Simulation summary

crystal, symmetry, system, method, substitution energy [eV]
HfZr3O8, Immm, "substitutional vanadium on the zirconium site (site 1 of 2), 1 of 6 replaced", DFT (PBE), 4.1